Simulation summary

GGA-PBEsol gives Ir2AuZn3 intermetallic in #10 (remark: doubtful: it relaxed to a cell whose proportions differ from the given one's by over 8%) a bulk modulus K of 205 GPa.
HSE predicts that a Sb substitutional on Zn (SbZn) (site 4 of 4) in mercury zinc telluride HgZn2Te3 in #6 (1 in 8) (remark: doubtful) has a calculated maximum gap around the Fermi energy of 0.387 eV.